Mg8CuAu2 intermetallic (C2/m) / r²SCAN / unscreened Drude plasma energy: 6.28 eV / minimum unscreened plasma energy over polarizations: 5.42 eV / lowest-energy plasmon: 10.45 eV / −ε′/ε″ (633 nm): 1.4 / solar absorptance α_s (opaque): 21 % / T_vis of a 10 nm film: 24 %
Ca2PdCu4Ga3 intermetallic (P-4m2) / r²SCAN / bulk modulus: 82 GPa